First-principles data

According to transition-state theory on r²SCAN+rVV10, the reaction GeH4(g) → GeH3* + H* (dissociative adsorption) at the two atoms of one dimer (bare Si and bare Si) on 2×1-reconstructed Si(001), otherwise Br-terminated (periodic surface cell, 2.36 nm²) (remark: this method missed its lab check on barriers) has a log10 r (r in s⁻¹ per free site), from the gas phase at 1 Torr and 600 °C of 4.4, a log10 r (r in s⁻¹ per free site), from the gas phase at 1 Torr and 800 °C of 4.1, a log10 r (r in s⁻¹ per free site), from the gas phase at 1 Torr and 1000 °C of 4.0, a log₁₀ of the first-order rate constant for reaction from the adsorbed state, in s⁻¹, at 400 °C of 10.7, a log₁₀ of the first-order rate constant for reaction from the adsorbed state, in s⁻¹, at 600 °C of 11.1 and a log₁₀ of the first-order rate constant for reaction from the adsorbed state, in s⁻¹, at 800 °C of 11.3.
At the transition-state theory on HSE06-D3(BJ)//r²SCAN+rVV10 with a ωB97M-V cluster correction level, the etch step (*O)2Si(OH)2 + H2O(g) → (*O)Si(OH)3 + *OH (H2O breaking the Si-O back bond, with a neighbouring group of the surface as the proton's relay; once the site has reacted with 1 H2O) on amorphous SiO2 with a surface OH concentration of 4.1 × 10¹⁴ cm⁻² (Si site with initial Si-O bond lengths of 1.62, 1.63, 1.63 and 1.64 Å, cleavage of the 1.64 Å bond, 1.45 nm² surface cell) (remark: r2SCAN+rVV10 missed its lab check on barriers; one patch of a glass that a learned potential made; one site of one small amorphous model; the surface is metastable, as it has a lower form) shows a log₁₀ of the barrier-crossing rate (s⁻¹ per free site) from the gas phase at 250 °C and 1 Torr of -13.1, a log₁₀ of the barrier-crossing rate (s⁻¹ per free site) from the gas phase at 600 °C and 1 Torr of -6.7, a base-10 logarithm of the first-order rate constant in s⁻¹ for reaction of the adsorbed reactant at 25 °C of -25.1, a base-10 logarithm of the first-order rate constant in s⁻¹ for reaction of the adsorbed reactant at 250 °C of -8.6 and a base-10 logarithm of the first-order rate constant in s⁻¹ for reaction of the adsorbed reactant at 600 °C of 0.1.